H3Fe2O3Cl (space group R-3m), Cr substituting for Fe (4-fold site), 1 in 8 by r²SCAN (remark: doubtful: the reference from which the result counts may be unsound) -> substitution energy -1.3 eV
FeCoGaSi (space group F-43m), neutral Ga-on-Fe antisite, 32-atom cell, from the pure elements by r²SCAN (remark: doubtful) -> formation energy 2.0 eV
tetragonal CdSiN₂(1 1 0) surface (space group I4̄2d), 13.5 Å film by r²SCAN -> electron affinity 3.9 eV
tetragonal NiSrSi (space group P4/nmm), Niᵢ⁰ defect, 24-atom cell by r²SCAN -> density of states within about 0.4 eV of the Fermi level 0.598 states/eV per atom
cubic VKCl₆ (space group F4̄3m), Mo_V defect, 1 in 4 by PBEsol+DMFT -> largest lasting moment of a d shell in the paramagnet 0.895 μB, largest instantaneous moment of a d shell 1.809 μB
hexagonal TlK (space group P6₃/mmc), Au_Tl defect (site 1 of 2), 1 in 16 by HSE06 -> largest spin moment on one atom 0.108 μB
monoclinic InCdAgSe₃ (space group Cm) by HSE06 -> volume 29 Å³/atom
orthorhombic Pt₂ZrMg₃ (space group Pmc2₁) by r2SCAN-L -> density of states within about 0.4 eV of the Fermi level 0.518 states/eV per atom